Computed values

compound; symmetry; system; functional; remark; result
(110) surface of silicon with every outermost atom terminated by a single hydrogen atom; -; etch step (*Si)(*SiH)2SiH + HCl(g) → (*Si)(*SiH)2SiCl + H2(g) (HCl replacing H), 1.25 nm² surface cell; rev-vdW-DF2//r²SCAN+rVV10; "not checked against measurements; includes a rearrangement after desorption"; E_des of the gaseous product -0.75 eV
interstitial O solute at an asymmetric Σ23 40.5° grain boundary in bcc Mo with (5 -14 3)/(-5 -13 6) boundary planes; -; number 54 of 86 candidate sites, most stable first, ranked by a machine-learned force field, solute areal density 0.66 nm⁻²; RPBE; not checked against measurements; binding energy relative to the solute's most stable bulk Mo site, negative when bound -1.15 eV
RP Ca2HfO4; -; stress-free, space group Pbca, the ideal Ruddlesden-Popper cell's axes a ≤ b; DFT (PBEsol); -; "cell length a 4.019 Å; unit cell parameter b 4.019 Å; c 11.767 Å; unit-cell volume per formula unit (V/Z) 95.00 Å^3"
a-SiO2 with OH coverage of 4.1 nm⁻²; -; "surface O atom (bonded to Si, and to Si of the adsorbate; 0.2 Å below the adsorbate-free surface's top heavy atom) beside reacted SiF2 (inserted into a surface Si-O bond), adsorbate coverage of 0.69 per nm²"; HSE06 ΔSCF on r²SCAN+rVV10 geometries; "its lab check passed, but had no case like this; one small patch, and a learned potential made the glass; the surface is metastable, as it has a lower form; other products may be lower"; "O 1s BE (vs. E_vac of the adsorbate-free surface, one-point calibration to experiment) 538.12 eV; O 1s BE shift from the substrate signal -0.05 eV"
a shorted capacitor of wurtzite Al0.67Sc0.33N (0001) between C-ended TaC(111) electrodes; -; 8 cation planes thick, ordered alloy with zigzag chains of the rarer cation, rock-salt TaC strained to fit the film, abrupt single-domain model; TASK on r²SCAN+rVV10 geometries; not checked against measurements; through-thickness electric field in the film (positive along P, negative against it) 2.7 MV/cm
monoclinic indium gallium zinc oxide; P2/m; N-vacancy pair (N_{O}–V_{O}), cation-ordered cell, pair of O sites: 2 Ga + 2 Zn neighbours, average bond length 1.99 Å, and 2 Ga + 2 Zn neighbours, average bond length 1.99 Å, M = 1 μB at charge +2, M = 0 μB at charge +1, metastable structure in charge state +2; hybrid DFT (HSE06); "the pair isn't bound at some charges; such barriers missed their lab check, and real ones can be far lower"; "classical barrier for electron capture at charge state +2 (configuration-coordinate diagram) 0.47 eV; Marcus barrier height for electron trapping at the defect with charge +2 0.64 eV; classical barrier for hole capture at charge state +1 (configuration-coordinate diagram) 0.03 eV; Marcus barrier for valence-band hole capture by the +1 charge state 0.04 eV"
one Mo atom on substrate-free monolayer 1H-MoTe2 with an isolated O_Te point defect in the top Te sublayer; -; at the highest point of the minimum-energy path through the sheet; r²SCAN+rVV10; -; "height above the mid-plane of the sheet -2.45 Å; electrons lost by Mo according to Bader charge analysis 0.50 e; μ_Mo (Hirshfeld) 2.88 μB; total magnetic moment 4 μB; shortest Mo-Te distance 2.53 Å; d(Mo-Mo)_min 2.89 Å"
sapphire (aluminium oxide); -; C-on-Al substitution, neutral, off-center C, 1 unpaired electron; hybrid DFT (HSE06); -; "on-site force constant of C along the softest direction 15.2 eV/Å²; on-site force constant of C along the intermediate principal axis 43.3 eV/Å²; C self-force constant along the stiffest principal axis 43.3 eV/Å²"
rutile TiO2 with 1 Al for Ti and 1 F for O in 8 formula units; -; lowest arrangement found, (110) film at +2% biaxial strain, space group P1, the ideal rutile cell's axes a ≤ b; DFT (LDA); "not checked against measurements; undoped rutile TiO2 comes out much too soft; includes local shifts around the defects"; "average polar displacement of Ti along a 0.000 Å; average b-axis polar displacement of titanium atoms 0.007 Å; mean polar off-centring of titanium along the c axis 0.006 Å"
polar orthorhombic (space group No. 29) ZrO2 with Y on 6.25% of cation sites, compensating V_O on 1.56% and uncompensated V_O on 1.56% of O sites; -; stress-free, one Zr30Y2O62 SQS, homogeneous ferroelectric reversal along the tetragonal-mediated path; r²SCAN+rVV10; not checked against measurements; "energy barrier for polarization reversal 37.8 meV per formula unit; energy of the switched state relative to the initial state, with the dopant sites unchanged 22.1 meV per formula unit; switched charge density along c divided by two (Ps) 48.1 μC/cm²"
oxygen-doped wurtzite Al0.67Sc0.33N (6.25% of the anion sites) with 2.08% compensating cation vacancies; -; zero stress, single Al31Sc16N45O3 SQS, lowest-energy unconstrained switching path found, 48 f.u. reversed; DFT (LDA); not checked against measurements; energy barrier for polarization reversal 58.2 meV per formula unit
amorphous In-Ga oxide (In:Ga = 1:2); -; "O atom (bonded to 2 In and 1 Ga; to 2 In and 2 Ga without the defect; 3.16 Å from the defect) at an O vacancy (charge 0; the missing O was bonded to 4 Ga; nearest metals Ga at 1.8 Å, Ga at 2.1 Å, Ga at 2.3 Å, Ga at 2.3 Å and Ga at 3.2 Å)"; LAK on r²SCAN geometries; "such values missed their lab check; a learned potential made the glass"; C_Q(¹⁷O) -1.85 MHz
In(EtCp) adsorbed on bare Cu(111); -; coverage 1.14 per nm², intact; r²SCAN+rVV10; this method missed its lab check; adsorption energy (negative if bound) -1.82 eV
the gas-phase dissociation MoF3Cl⁺ → MoF3 + Cl⁺; -; -; ωB97M-V//ωB97X-D3(BJ); not checked against measurements; D(0 K) 6.84 eV
rhombohedral Al5Mo; R-3c; (11-20) single crystal, in-plane transport perpendicular to [1-100], fully diffuse surface scattering (p = 0); r²SCAN + a Boltzmann size-effect model; "not checked against measurements; its bulk resistivity comes from a calculation that missed its lab check"; "resistivity of a 5 nm wide square wire at 295 K 61.6 μΩ·cm; resistivity of a 10 nm wide square wire at 295 K 40.9 μΩ·cm; resistivity of a 20 nm wide square wire at 295 K 29.8 μΩ·cm"
hydroxylated monoclinic HfO2(001), with 7.6 bridging OH per nm²; -; "band of the rock of CH3 bonded to Si (mixed with the antisymmetric Si-C stretch of CH3 bonded to Si; the 3rd highest in wavenumber of 3 such; 2 modes per cell) at the reacting site after the step O-H* + SiMe3(NMe2) → O-SiMe3* + HNMe2, 1.1 nm² cell"; DFT (PBEsol); "not checked against measurements; the product may have lower forms"; out-of-plane IR intensity per cell 0.2 km/mol
2H-aluminium nitride; -; vacancy-H pair (V_{Al}–H_{i}), charge 0, spin 1, about Cs symmetry, nucleus: N with 3 Al at 1.83 to 1.84 Å, 3.35 Å from the atom with the most spin; PBEsol on HSE06 geometries; -; "isotropic ¹⁴N hfcc 8.99 MHz; ¹⁴N anisotropic hyperfine constant b (A∥ = a + 2b) 7.64 MHz; CQ(¹⁴N) 2.23 MHz; atomic spin population (Voronoi partitioning) 0.339 electrons"
substitutional Ge_(1−x)Ga_x (Fd-3m, x = 3.12%, [Ga] = 1.4×10²¹ cm⁻³); -; periodic array of neutral dopants, at the undoped r2SCAN lattice, conduction band edge taken at L; DFT (r2SCAN); not checked against measurements; spin-orbit correction to the Fermi level's depth below the valence band maximum of the undoped host with rigid bands at the same hole density 0.092 eV
breaking of the silicon-silicon bond in SiH2F-SiH3 (a molecular model of silicon) by the HF2⁻ ion in water; -; extra explicit waters: 3, etchant: 1 M, mechanism: associative; DLPNO-CCSD(T)/CBS//B3LYP-D4 plus ωB97M-V/SMD solvation; this method missed its lab check; "free energy of activation ΔG_act (25 °C, max. rise from reactants or any prior minimum) 73.5 kJ/mol; log10 of the Eyring rate constant per bond (s⁻¹) at 25 °C and 1 M etchant -0.1"
adsorbed Si atom on C49 HfSi2(021) with Si termination; -; surface reconstruction not considered; DFT (r2SCAN); "not checked against measurements; another, rearranged cut of this plane is lower; this ideal face wouldn't be stable in equilibrium"; E_form^eff (T = 300 °C, vs. bulk crystal at exact stoichiometry) -0.46 eV
lithium- and scandium-codoped wurtzite ZnO, with 16.7% and 16.7% of cation sites occupied, respectively; -; cell and ions relaxed to zero stress, one Zn32Li8Sc8O48 SQS cell, single ferroelectric domain; DFT (PBEsol); the same calculation in r2SCAN+rVV10 missed its lab check; "piezoelectric strain constant d33 47.0 pm/V; piezoelectric strain constant d31 -17.7 pm/V; piezoelectric strain constant d15 -10.0 pm/V; d33,f (clamped film, along c) 20.08 pm/V"
wurtzite-type AlN with gadolinium substituted on 8.33% of the cation sites; -; (0001) film, εxx = εyy = -2%, single SQS cell (Al44Gd4N48), lowest unconstrained switching pathway found, 48 f.u. switched; DFT (r2SCAN); not checked against measurements; energy barrier for polarization reversal 68.1 meV per formula unit
aqueous cleavage of the Si-H bond of Si(BH3⁻)(SiH3)(OH)-H (a cluster model of silicon with boron) by F⁻; -; extra explicit waters: 3, etchant: 1 M, mechanism: associative; ωB97M-V/SMD//B3LYP-D4; "this method missed its lab check; continuum solvation is poor at so high a charge"; "reactant complex (RC) electronic energy relative to infinitely separated reactants -38.5 kJ/mol; electronic energy ΔE of the first TS (formation of the silicon-fluorine bond) with the isolated reactants as zero 35.8 kJ/mol; ΔE_elec of the intermediate (adduct) vs. separated reactants 26.6 kJ/mol; electronic energy of the second transition state relative to the separated reactants (Si-H breaks and 2 H transfers) 45.9 kJ/mol; relative electronic energy of the product complex (separated reactants set to zero) -59.2 kJ/mol"
t-Hf0.5Zr0.5O2 (101) slab in vacuum (P42/nmc, 6 cation layers); -; indexed on a 3.6 × 3.6 × 5.2 Å cell, Hf and Zr in alternate planes, bare, doped with 1 La for Hf and 1 interstitial H per 45 Å² cell, dopants in the outermost cation layer; LDA on r²SCAN+rVV10 geometries; not checked against measurements; "dopant solution energy (H2O and hexagonal La2O3 consumed, monoclinic HfO2 formed) -2.672 eV per La; change in vacuum-level discontinuity on dopant incorporation (surface near the dopants minus remote surface) -1.24 eV"